Simulation summary

crystal	symmetry	system	theory	remark	result	measured
monoclinic Ca2CrPO7	Cm, No. 8	neutral vacancy on the Ca sublattice (V_Ca), calculated in a cell of 33 atoms	TM	-	computed widest band gap in the vicinity of the Fermi level 1.725 eV; computed gap between the highest occupied and lowest unoccupied levels 0.000 eV	-
ramsdellite titania	-	Ti-site Ir (Ir_Ti), on 1 of 8 sublattice sites	LDA+U	doubtful	computed widest band gap in the vicinity of the Fermi level 1.390 eV	undoped TiO2 (anatase, I41/amd): band gap 3.2 eV (bulk value)
orthorhombic tantalum(V) oxide (Ta2O5)	Pmmn, No. 59	Ta-site vanadium, dopant: V, 12.5%	r²SCAN+SOC	-	computed widest band gap in the vicinity of the Fermi level 1.890 eV; computed gap between the highest occupied and lowest unoccupied levels 1.890 eV	undoped Ta2O5 (phase not stated): band gap 4.2 eV (300 K)
chalcopyrite ZnGeSb2	I-42d, No. 122	Sb-site Te (Te_Sb), on 1 of 16 sublattice sites	HSE06	-	computed widest band gap in the vicinity of the Fermi level 0.344 eV; computed gap between the highest occupied and lowest unoccupied levels 0.000 eV	-
InPb2I5	Fmmm	Tl substituting for In, 1 in 4	HSE06	-	computed widest band gap in the vicinity of the Fermi level 2.506 eV; computed gap between the highest occupied and lowest unoccupied levels 2.506 eV	-
orthorhombic In7P6As	Imm2, No. 44	P-site Ge (Ge_P) (site 3 of 3), on 1 of 12 sublattice sites	HSE06	doubtful	computed widest band gap in the vicinity of the Fermi level 0.582 eV	-
triclinic Mg2CdZn3Te6	P1, No. 1	-	HSE06	-	computed widest band gap in the vicinity of the Fermi level 2.300 eV; computed gap between the highest occupied and lowest unoccupied levels 2.300 eV	-
In7AlSb8	Amm2	neutral In interstitial, 32-atom cell	HSE06	-	computed widest band gap in the vicinity of the Fermi level 0.467 eV; computed gap between the highest occupied and lowest unoccupied levels 0.000 eV	-
trigonal Cs2Sb2Al2O7	P-3m1, No. 164	Cs-site Ba (Ba_Cs), on 1 of 6 sublattice sites	PBEsol+D3	-	computed widest band gap in the vicinity of the Fermi level 3.309 eV; computed gap between the highest occupied and lowest unoccupied levels 0.000 eV	-
Ge8S3Se4Te	Pm	Sn substituting for Ge (site 5 of 8), 1 in 16	HSE06	-	computed widest band gap in the vicinity of the Fermi level 1.370 eV; computed gap between the highest occupied and lowest unoccupied levels 1.370 eV	-
rhombohedral Rb4KH5	R-3m, No. 166	-	r²SCAN50	-	computed widest band gap in the vicinity of the Fermi level 6.477 eV; computed gap between the highest occupied and lowest unoccupied levels 6.477 eV	-
W2Mo2S5Se3	Cm	-	GFN1-xTB (tight binding)	doubtful: it relaxed to a cell whose proportions differ from the given one's by over 8%	computed widest band gap in the vicinity of the Fermi level 1.325 eV; computed gap between the highest occupied and lowest unoccupied levels 1.325 eV	-